Calculated properties

Q: What does r2SCAN+rVV10 with HSE06 band edges give for hexagonal C(0001) deposited on SrGa4O7(110) (remark: this method failed a lab check: a barrier's change between two metals on one substrate)?
A: The electron barrier is 1.77 eV and the hole barrier is 2.61 eV.

Q: What does r2SCAN with hybrid band edges give for amorphous Hf0.8Ba0.2O1.8 on GaN (remark: a learned potential made the glass; this method failed a lab check: barrier for electrons)?
A: The electron barrier is 1.95 eV.

Q: What does r2SCAN+rVV10 with HSE06 band edges give for Nb2Se3(10-1) deposited on TbN(100) (remark: this method failed a lab check: a barrier's change between two metals on one substrate; 4f levels left out)?
A: The electron barrier is 0.458 eV and the hole barrier is 0.271 eV.

Task: estimate the r2SCAN+rVV10 with HSE06 band edges result for RuAl(110) deposited on K2S(110) (remark: this method failed a lab check: a barrier's change between two metals on one substrate).
Answer: electron barrier 0.453 eV and hole barrier 2.90 eV